According to LDA, trigonal TiSnSe4 in P3m1, trigonal (-1% (0001) biaxial strain) has a mean atomic volume of 23 Å³/atom.